DFT results

We ran ωB97M-V/C-PCM//B3LYP-D4 on the hydrolytic ring opening of the silicon nitride model cluster SiF2NH(SiH2NH)2 at the Si–N bond of SiF2-NH with H3PO4 assistance in aqueous solution (associative pathway, 3 additional explicit waters, etchant concentration 1 mol/L) (remark: this method missed its lab check) and found that its ΔG(INT7) vs. separated reactants (adduct, 25 °C) is 26.9 kJ mol⁻¹, its ΔG_rel(TS7) vs. separated reactants, Si-N dissociation, 25 °C is 43.9 kJ mol⁻¹ and its relative Gibbs energy of the post-reaction complex (25 °C, separated reactants as zero) is -25.4 kJ mol⁻¹.

We ran r²SCAN on N_i diffusion in orthorhombic Mo2C (Pbcn, No. 60) (N kicks out a host C in its rest configuration, highest-energy saddle point for 3D diffusion, 4×Mo around N, displaced host C) (remark: rough, from a coarse k-mesh) and found that its relaxation volume ΔV_rel is 11.6 Å³.

When a Ga atom (neighbours O at 1.84, 1.84 and 1.87 Å; nearest metal Ga at 2.69 Å; 3.18 Å from the defect) with the most spin in its sphere at an O vacancy holding one H (charge 0; as H on metal; the missing O was bonded to 3 Ga; nearest metals Ga at 1.5 Å, Ga at 2.9 Å, Ga at 3.1 Å, Ga at 3.2 Å and Ga at 3.3 Å) in amorphous oxide of Ga and Zn in the atomic ratio 5:1 is calculated with r²SCAN (remark: a learned potential made the glass; this form is never the stable one in HSE06), the s-like net spin within the atom's PAW radius is 0.083 electrons, the p component of the local spin magnetization in the PAW sphere is 0.098 electrons and the local d spin magnetization in the PAW sphere is 0.019 electrons.

When an ordered monolayer of the alcohol C4H10O (R-OH → RO* + ½ H2, R = butyl) on pristine Al(111) (3.63 molecules/nm², 1 per cell) is calculated with rev-vdW-DF2 (remark: this kind of calculation missed its lab check; such tilts were far too large), the angle between the chain axis and the surface normal is 57 °.